crystal & symmetry & case & method & remark & net spin moment of the cell [μB] & largest spin moment on one atom [μB] \\
\hline
rhombohedral ZrSi₅C₆ & R3 & neutral Si vacancy (site 3 of 3), 24-atom cell & GGA-PBEsol & doubtful: the moment doesn't fit the electron count, so bands are partly filled on this k-mesh & 1.36 & 0.515 \\